DFT results

Na2S (P63/mmc)
functional: r²SCAN
relative energy vs. the Fm-3m polymorph: 94.24 meV atom⁻¹